Simulation summary

## hexagonal Y<sub>3</sub>InO (yttrium indium oxide) (space group No. 194)
PBEsol results
density of states within about 0.4 eV of the Fermi level: 0.822 states/eV per atom

## tetragonal ZrPd<sub>3</sub> intermetallic (space group No. 139)
HSE06 results
density of states within about 0.2 eV of the Fermi level: 0.276 states/eV per atom
mean Fermi velocity: 6.804 10⁵ m/s